First-principles data

| Crystal | Case | Functional | Remark | Average length of the stretching bonds [Å] |
|---|---|---|---|---|
| amorphous SiO2 with 4.1 OH per nm² | band of the N-C stretch of CH3 bonded to N (mixed with the N-C stretch of CH2 bonded to C and N; one mode per cell) at the reacting site after the step O-H* + (O)2Hf(NEtMe)2* → (O)3Hf(NEtMe)* + HNEtMe (earlier: Hf(NEtMe)4 binds at O-H and loses NEtMe as HNEtMe, then the grafted group loses NEtMe as HNEtMe to another O-H), 1.5 nm² cell | GGA-PBEsol | one small patch, and a learned potential made the glass; the product may have lower forms | 1.449 |